DFT results

formula, symmetry, method, remark, mixing enthalpy with respect to Pm3̄m Mn₃Fe₈Si₅ and Pm3̄m Mn₃Cr₈Si₅ [meV per atom]
Mn₃Cr₇FeSi₅, No. 160, MACE-MPA-0 (machine-learned potential), doubtful: the cell and its end members may not have kept one structure, -14.62